Compound, Symmetry, System, Method, Result, experimental value
Y₄Co₂InGa₃, Cm, +1.5% uniaxial strain along [010], PET-OMat-S (machine-learned potential), volume 21.3 Å3/atom, -
CoPd4Zn, P4/mmm, at 3 GPa, v2-sregTM, electronic DOS in a window of about ±0.2 eV centered on the Fermi energy 0.656 states/eV per atom; spin polarization near E_F -46.63 %; largest atomic spin magnetic moment 2.065 Bohr magnetons, -
Hg3Cd5S7Se, P3m1, -, LDA, volume 24.8 Å3/atom, -
Y2Mn3OsSi4, P-4m2, -, PET-OMat-S (machine-learned potential), lowest Γ-point phonon frequency excluding acoustic modes (imaginary reported as negative) 99.92 1/cm, -
CaAlCuS₃, Cmcm, -, r²SCAN, ΔE_f -1.28 eV/atom, -
MnAu₈Cu₂, C2/m, -0.75% biaxial strain in the (100) plane, r²SCAN, electronic DOS in a window of about ±0.4 eV centered on the Fermi energy 0.286 states/eV per atom; spin polarization near E_F -4.11 %; largest atomic spin magnetic moment 4.373 Bohr magnetons; strain energy 0.648 meV atom⁻¹; average in-plane stress (σ_xx + σ_yy)/2 (tensile > 0) -0.807 GPa, -
LuPt7, Fm-3m, -, PET-OMAD-S (machine-learned potential), lowest Γ-point phonon frequency excluding acoustic modes (imaginary reported as negative) 82.74 1/cm, -
NbIr, Pnma, -, HISS, theoretical band gap 0.00 eV, "NbIr (phase not stated): band gap 0 eV (a metal, no gap)"